Computed values

- SiO₂/4H-SiC stack with (0001) and (000-1) interfaces (model 3), interstitial C (charge -1; spin moment 1 μB; 0.4 Å into the amorphous SiO2 from the interface at the C face (000-1) of 4H-SiC; nearest its centre are C at 0.0 Å, O at 1.4 Å and C at 1.4 Å) in a stack: PBEsol on HSE06 geometries (remark: atoms' shifts narrowly missed their lab check; one small model of the interface; a lower structure may be missing) initial-state O 1s binding-energy shift caused by the defect (one atom 1.4 Å from the defect's centre) -0.56 eV, initial-state C 1s binding-energy shift caused by the defect (one atom 1.4 Å from the defect's centre) -1.97 eV, initial-state Si 2p binding-energy shift caused by the defect (one atom 2.0 Å from the defect's centre) -0.80 eV, initial-state Si 2p binding-energy shift caused by the defect (one atom 2.4 Å from the defect's centre, the lower in value of 2 sorts there) -0.94 eV, initial-state Si 2p binding-energy shift caused by the defect (one atom 2.4 Å from the defect's centre, the higher in value of 2 sorts there) -0.71 eV, initial-state O 1s binding-energy shift caused by the defect (one atom 2.5 Å from the defect's centre) -1.48 eV
- atomistic model 2 of SiO₂ on the (001) surface of silicon, O vacancy (charge 0; 5.2 Å into the amorphous SiO2 from the interface; nearest its centre are Si at 1.2 Å, Si at 1.4 Å and O at 2.2 Å) in a stack: PBEsol on HSE06 geometries (remark: atoms' shifts narrowly missed their lab check; one small model of the interface) initial-state O 1s binding-energy shift caused by the defect (one atom 3.3 Å from the defect's centre) 0.10 eV, initial-state Si 2p binding-energy shift caused by the defect (one atom 3.4 Å from the defect's centre) -0.02 eV, initial-state O 1s binding-energy shift caused by the defect (one atom 3.6 Å from the defect's centre) 0.01 eV, initial-state Si 2p binding-energy shift caused by the defect (one atom 3.7 Å from the defect's centre, the lower in value of 2 sorts there) 0.04 eV, initial-state Si 2p binding-energy shift caused by the defect (one atom 3.7 Å from the defect's centre, the higher in value of 2 sorts there) 0.12 eV, initial-state O 1s binding-energy shift caused by the defect (one atom 3.8 Å from the defect's centre) -0.01 eV
- amorphous SiO₂ with a monoclinic HfO₂(001) overlayer, O vacancy (charge 0; 0.5 Å into the monoclinic HfO2 from the interface; nearest its centre are Si at 1.7 Å, Hf at 2.1 Å and O at 2.4 Å) in a stack: PBEsol on HSE06 geometries (remark: atoms' shifts narrowly missed their lab check; one small model of the interface) initial-state O 1s binding-energy shift caused by the defect (one atom 3.1 Å from the defect's centre, the lower in value of 2 sorts there) -1.00 eV, initial-state O 1s binding-energy shift caused by the defect (one atom 3.1 Å from the defect's centre, the higher in value of 2 sorts there) 0.05 eV, initial-state O 1s binding-energy shift caused by the defect (one atom 3.4 Å from the defect's centre) -0.02 eV, initial-state Hf 4f binding-energy shift caused by the defect (one atom 3.6 Å from the defect's centre) 0.11 eV, initial-state O 1s binding-energy shift caused by the defect (one atom 3.7 Å from the defect's centre) -0.02 eV
- amorphous HfO2 on amorphous In3GaZn2O8, Sn on In's site with added H (charge +2; 4.4 Å into the amorphous In3GaZn2O8 from the interface; nearest its centre are H at 1.4 Å, Sn at 1.4 Å and O at 1.5 Å) in a stack: PBEsol on HSE06 geometries (remark: atoms' shifts narrowly missed their lab check; one small model of the interface) initial-state O 1s binding-energy shift caused by the defect (one atom 1.5 Å from the defect's centre) 0.72 eV, initial-state O 1s binding-energy shift caused by the defect (one atom 2.0 Å from the defect's centre) 1.65 eV, initial-state O 1s binding-energy shift caused by the defect (one atom 2.2 Å from the defect's centre, the lower in value of 2 sorts there) 0.54 eV, initial-state O 1s binding-energy shift caused by the defect (one atom 2.2 Å from the defect's centre, the higher in value of 2 sorts there) 0.82 eV, initial-state O 1s binding-energy shift caused by the defect (one atom 2.5 Å from the defect's centre) 0.22 eV, initial-state Zn 2p binding-energy shift caused by the defect (one atom 2.6 Å from the defect's centre) 0.87 eV
- monoclinic HfO2(010) between TiN(001) electrodes with 7.5 more O per nm², Al on N's site (in the electrode's outer plane; nearest its centre are Al at 0.0 Å, O at 1.8 Å and N at 2.0 Å) in a stack: PBEsol on r²SCAN geometries (remark: atoms' shifts narrowly missed their lab check; one small model of the interface; includes a wider rearrangement of the stack; atoms move off their sites) initial-state O 1s binding-energy shift caused by the defect (one atom 1.8 Å from the defect's centre) 0.38 eV, initial-state N 1s binding-energy shift caused by the defect (one atom 2.0 Å from the defect's centre, the lower in value of 2 sorts there) 0.05 eV, initial-state N 1s binding-energy shift caused by the defect (one atom 2.0 Å from the defect's centre, the higher in value of 2 sorts there) 0.16 eV, initial-state N 1s binding-energy shift caused by the defect (one atom 2.1 Å from the defect's centre) 0.02 eV, initial-state N 1s binding-energy shift caused by the defect (one atom 2.2 Å from the defect's centre) 0.14 eV, initial-state N 1s binding-energy shift caused by the defect (one atom 2.3 Å from the defect's centre) 0.83 eV
- SiO2 on Si0.75Ge0.25(001) strained to Si, interstitial H (charge +1; 4.5 Å into the amorphous SiO2 from the interface; nearest its centre are H at 0.0 Å, O at 1.0 Å and Si at 2.3 Å) in a stack: PBEsol on HSE06 geometries (remark: atoms' shifts narrowly missed their lab check; one small model of the interface; the alloy is an ordered stand-in) initial-state O 1s binding-energy shift caused by the defect (one atom 1.0 Å from the defect's centre) 3.76 eV, initial-state Si 2p binding-energy shift caused by the defect (mean over 2 atoms 2.3 Å from the defect's centre) 1.65 eV, initial-state O 1s binding-energy shift caused by the defect (one atom 2.4 Å from the defect's centre) 1.26 eV, initial-state O 1s binding-energy shift caused by the defect (one atom 2.7 Å from the defect's centre) 1.23 eV, initial-state O 1s binding-energy shift caused by the defect (one atom 2.8 Å from the defect's centre, the lower in value of 2 sorts there) 0.66 eV, initial-state O 1s binding-energy shift caused by the defect (one atom 2.8 Å from the defect's centre, the higher in value of 2 sorts there) 0.83 eV
- amorphous Al2O3 on amorphous In3GaZn2O8, O vacancy with added N (charge 0; spin moment 1 μB; 5.3 Å into the amorphous Al2O3 from the interface; nearest its centre are N at 0.0 Å, Al at 1.9 Å and Al at 2.0 Å) in a stack: PBEsol on HSE06 geometries (remark: atoms' shifts narrowly missed their lab check; one small model of the interface) initial-state O 1s binding-energy shift caused by the defect (one atom 2.8 Å from the defect's centre, the lower in value of 2 sorts there) 0.03 eV, initial-state O 1s binding-energy shift caused by the defect (one atom 2.8 Å from the defect's centre, the higher in value of 2 sorts there) 0.10 eV, initial-state O 1s binding-energy shift caused by the defect (one atom 2.9 Å from the defect's centre, the lower in value of 2 sorts there) -0.14 eV, initial-state O 1s binding-energy shift caused by the defect (one atom 2.9 Å from the defect's centre, the higher in value of 2 sorts there) 0.00 eV, initial-state O 1s binding-energy shift caused by the defect (one atom 3.0 Å from the defect's centre, the lower in value of 2 sorts there) -0.10 eV, initial-state O 1s binding-energy shift caused by the defect (one atom 3.0 Å from the defect's centre, the higher in value of 2 sorts there) 0.01 eV
- HfO₂/SiO₂/Si(001), Si dangling bond (backed by three Si) (charge -1; 0.4 Å into the Si from the Si/SiO2 interface at the channel's lower face; nearest its centre are Si at 0.0 Å, Si at 2.4 Å and Si at 2.4 Å) in a stack: PBEsol on HSE06 geometries (remark: atoms' shifts narrowly missed their lab check; one small model of the interface) initial-state O 1s binding-energy shift caused by the defect (one atom 3.5 Å from the defect's centre, the highest in value of 3 sorts there) -0.22 eV, initial-state Si 2p binding-energy shift caused by the defect (one atom 3.5 Å from the defect's centre) -0.18 eV, initial-state Si 2p binding-energy shift caused by the defect (mean over 2 atoms 3.7 Å from the defect's centre) -0.34 eV, initial-state Si 2p binding-energy shift caused by the defect (one atom 3.8 Å from the defect's centre) -0.31 eV, initial-state Si 2p binding-energy shift caused by the defect (mean over 3 atoms 3.9 Å from the defect's centre) -0.30 eV, initial-state O 1s binding-energy shift caused by the defect (one atom 3.9 Å from the defect's centre) -0.23 eV